Computed values

Q: What does r2SCAN+rVV10 give for Cd₁₆TeS₁₅ in Im3̄m, no. 229?
A: The density is 6.10 g/cm³, the energy above competing phases is 59 meV/atom and the cohesive energy is 2.90 eV/atom.